Simulation summary

## (100) Sc4Ge2O surface (space group I4/mmm), slab thickness = 6.2 Å
DFT-r2SCAN results
surface energy: 1.35 J/m^2

## Ti3Bi (space group I4/mcm), (100) surface, 10.7 Å film
BEEF-vdW results
remark: doubtful: it includes the strain energy of another functional's geometry
surface energy: 1.09 J/m^2

## (010) Cu5Zn6 surface (space group Immm), slab thickness = 9.4 Å
DFT-HSE06 results
remark: doubtful: it includes the strain energy of another functional's geometry
surface energy: 1.27 J/m^2

## CaSnO3 (space group Pnma), (100) surface, 8.5 Å film
rigid-ion Morse (force field) results
surface energy: 1.85 J/m^2

## (10-11) Co3Al4 surface (space group R-3m), slab thickness = 6.8 Å
DFT-HSE06 results
remark: doubtful: it includes the strain energy of another functional's geometry
surface energy: 1.48 J/m^2

## (11-20) BaNiF6 surface (space group R-3m), slab thickness = 3.7 Å
SG4 results
remark: doubtful: it includes the strain energy of another functional's geometry
surface energy: 0.21 J/m^2

## (100) SrAu3Si2 surface (space group C2/m), slab thickness = 7.3 Å
rev-vdW-DF2 results
remark: doubtful: it includes the strain energy of another functional's geometry
surface energy: 0.91 J/m^2

## (100) HfGe2BiO8 surface (space group I-4m2), slab thickness = 10.2 Å
SevenNet-0 (machine-learned potential) results
surface energy: 0.52 J/m^2

## (001) Y2CuTe surface (space group Cmcm), slab thickness = 8.7 Å
r2SCAN+SOC results
remark: doubtful: it includes the strain energy of another functional's geometry
surface energy: 1.01 J/m^2

## (111) Ti3Te surface (space group Pm-3m), slab thickness = 11.8 Å
DFT-r2SCAN results
surface energy: 1.27 J/m^2

## MgRh2Al (space group P4/mmm), (110) surface, 10.6 Å film
vdW-DF3-opt1 results
remark: doubtful: it includes the strain energy of another functional's geometry
surface energy: 2.10 J/m^2

## (11-20) CoPt2Ni4 surface (space group R3m), slab thickness = 3.9 Å
DFT-PBEsol results
surface energy: 2.41 J/m^2

## (100) In4AlP4Sb surface (space group Imm2), slab thickness = 8.4 Å
DFT (LDA) results
remark: doubtful: it includes the strain energy of another functional's geometry
surface energy: 0.72 J/m^2

## Fe5Ir (space group P4/mmm), (101) surface, 10.7 Å film
r2SCAN+rVV10 results
remark: doubtful: it includes the strain energy of another functional's geometry
surface energy: 2.95 J/m^2

## (010) Cd3Hg2Se2Te3 surface (space group Cm), slab thickness = 6.7 Å
SCAN+rVV10 results
remark: doubtful: it includes the strain energy of another functional's geometry
surface energy: 0.32 J/m^2

## (110) BiTeS surface (space group C2/m), slab thickness = 16.4 Å
DFT-PBEsol results
surface energy: 0.33 J/m^2